Calculated properties

Within MACE-MPA-0 (machine-learned potential), yttrium indium oxide (YIn3O6) [R3] is found to have a formation energy of -2.20 eV/atom.
Within DFT-PBEsol, YScIn2N4 [R-3m] (R-3m order with 0% unlike pairs) is found to have a formation energy of -0.90 eV/atom.
Within PBE+D3(BJ), LiAu2 [P-3m1] is found to have a formation energy of -0.35 eV/atom.
CSiO4 [P-3m1] was studied in MACE-MPA-0 (machine-learned potential), where its formation energy equals -1.52 eV/atom.
CuNbS3 [R3c] was studied in revPBE (remark: doubtful: it includes the strain energy of another functional's geometry), where its formation energy equals -0.53 eV/atom.
Within DFT-PBEsol, Ti6AlSiC4 [P-6m2] (remark: doubtful: it includes the strain energy of another functional's geometry) is found to have a formation energy of -0.90 eV/atom.
Within rev-vdW-DF2, molybdenum gallium arsenide (Mo6GaAs) [Pm-3] (remark: doubtful: it includes the strain energy of another functional's geometry) is found to have a formation energy of -0.11 eV/atom.
Within DFT-PBE, tantalum titanium nitride (TaTiN2) [P-6m2] is found to have a formation energy of -1.29 eV/atom.
Within DFT-PBEsol, rhodium iridium niobium oxide (RhIr2NbO8) [Imm2] is found to have a formation energy of -1.39 eV/atom.
Within MACE-MPA-0 (machine-learned potential), Ru2PtIrSi4 [Pm] is found to have a formation energy of -0.68 eV/atom.
Within DFT (LDA), SnSi5C6 [P3m1] is found to have a formation energy of 0.00 eV/atom.
Within DFT (LDA), intermetallic TiRh2Al [P4/mmm] is found to have a formation energy of -0.97 eV/atom.
gallium aluminum phosphide (GaAl2P3) [Cc] was studied in DFT-PBEsol (remark: doubtful: it includes the strain energy of another functional's geometry), where its formation energy equals -0.51 eV/atom.
WNbCSi [R3m] was studied in optB88-vdW, where its formation energy equals -0.14 eV/atom.
Within DFT-PBE, lithium tantalum niobium oxide (Li2TaNbO6) [R-3] (remark: doubtful: it includes the strain energy of another functional's geometry) is found to have a formation energy of -2.61 eV/atom.
intermetallic TiMg [P4/mmm] was studied in PET-OMat-S (machine-learned potential), where its formation energy equals 0.19 eV/atom.
ordered NiGe0.5Si0.5 [P21] was studied in DFT-r2SCAN (remark: doubtful: it includes the strain energy of another functional's geometry), where its formation energy equals -0.21 eV/atom.
Within DFT-PBE, intermetallic CoAgCu4 [Cm] is found to have a formation energy of 0.19 eV/atom.
A sheet of Cd2SbI was studied in PET-OMat-S (machine-learned potential), where its formation energy equals -0.25 eV/atom.
titanium vanadium oxide (TiV3O8) [Immm] was studied in DFT-PBE, where its formation energy equals -2.52 eV/atom.
strontium magnesium fluoride (SrMgF4) [P4/mmm] was studied in PET-MAD-S 1.6 (machine-learned potential), where its formation energy equals -3.88 eV/atom.
In4PAsSb2 [I-4] was studied in PBE+D3(BJ), where its formation energy equals -0.11 eV/atom.
Within DFT-PBEsol, lead strontium tin oxide (PbSrSn2O6) [P4/mmm] is found to have a formation energy of -1.88 eV/atom.
Within DFT-PBE, palladium nickel germanide (PdNiGe2) [P21/m] (remark: doubtful: it includes the strain energy of another functional's geometry) is found to have a formation energy of -0.36 eV/atom.